Calculated properties

LAK ΔSCF on r2SCAN geometries run on amorphous ternary oxide containing gallium and zinc in a mole ratio of 1 to 5, Zn atom (with a share of the trapped electrons; neighbours O at 1.94, 2.10 and 2.13 Å; nearest metal Zn at 2.38 Å; 1.65 Å from the defect) at an O vacancy (charge 0; the missing O was bonded to 4 Zn; nearest metals Zn at 1.6 Å, Zn at 1.7 Å, Zn at 1.9 Å, Zn at 2.4 Å and Zn at 3.1 Å) (remark: not checked against measurements; a learned potential made the glass) finished: Zn 2p chemical shift in binding energy, referenced to the average of all Zn sites in the defect-free film = -0.32 eV
LAK ΔSCF on r2SCAN geometries run on amorphous ternary oxide containing gallium and zinc in a mole ratio of 1 to 2, Zn atom (neighbours O at 1.90, 1.96 and 2.05 Å; H at 1.68 Å; nearest metal Zn at 2.79 Å; 1.68 Å from the defect) at an O vacancy holding two H (charge +2; as one H on metal and a hydroxyl; the missing O was bonded to 4 Zn; nearest metals Zn at 1.8 Å, Zn at 1.9 Å, Zn at 2.1 Å, Zn at 2.4 Å and Zn at 3.4 Å) (remark: not checked against measurements; a learned potential made the glass; without the cell's charged background, about 0.2 eV higher per unit of positive charge) finished: Zn 2p chemical shift in binding energy, referenced to the average of all Zn sites in the defect-free film = 0.41 eV
HSE06 ΔSCF on r2SCAN geometries run on amorphous ternary oxide containing indium and zinc in a mole ratio of 1 to 5, Zn atom (with a share of the trapped electrons; neighbours O at 1.96, 2.02 and 2.04 Å; nearest metal In at 2.55 Å; 2.52 Å from the defect) at an O vacancy holding one H (charge -1; as H on metal; the missing O was bonded to 4 Zn; nearest metals Zn at 1.9 Å, Zn at 1.9 Å, Zn at 2.0 Å, Zn at 2.5 Å and In at 3.0 Å) (remark: not checked against measurements; a learned potential made the glass; it may ionize in a larger cell; metals trap two of the electrons, and in HSE06 such forms are almost never as stable as charge +1; without the cell's charged background, about 0.2 eV higher per unit of positive charge) finished: Zn 2p chemical shift in binding energy, referenced to the average of all Zn sites in the defect-free film = 0.14 eV
LAK ΔSCF on r2SCAN geometries run on amorphous In-Zn oxide (In:Zn = 1:2), Zn atom (neighbours O at 1.89, 2.01, 2.02 and 2.03 Å; nearest metal Zn at 2.72 Å; 2.65 Å from the defect) at an O vacancy (charge +2; the missing O was bonded to 1 In and 3 Zn; nearest metals Zn at 1.9 Å, Zn at 2.3 Å, In at 2.3 Å, Zn at 2.6 Å and Zn at 2.9 Å) (remark: not checked against measurements; a learned potential made the glass; without the cell's charged background, about 0.2 eV higher per unit of positive charge) finished: Zn 2p chemical shift in binding energy, referenced to the average of all Zn sites in the defect-free film = 0.14 eV
LAK ΔSCF on r2SCAN geometries run on amorphous In-Ga-Zn oxide (In:Ga:Zn = 2:1:3), Zn atom (neighbours O at 1.92, 1.92 and 2.03 Å; H at 1.70 Å; nearest metal Ga at 2.96 Å; 1.7 Å from the defect) at an O vacancy holding one H (charge -1; as H on metal; the missing O was bonded to 2 In and 2 Zn; nearest metals Zn at 1.8 Å, Zn at 1.9 Å, In at 2.4 Å, In at 3.1 Å and Zn at 3.5 Å) (remark: not checked against measurements; a learned potential made the glass; the structure isn't a minimum in HSE06; it may ionize in a larger cell; metals trap two of the electrons, and in HSE06 such forms are almost never as stable as charge +1; without the cell's charged background, about 0.2 eV higher per unit of positive charge) finished: Zn 2p chemical shift in binding energy, referenced to the average of all Zn sites in the defect-free film = 0.26 eV